orthorhombic Pb5C4Ge [Imm2] by PET-OMat-S (machine-learned potential) -> volume 22 Å³/atom
L12 PtFe3 by EAM (force field) (remark: without LO-TO splitting) -> highest zone-center phonon 262 cm-1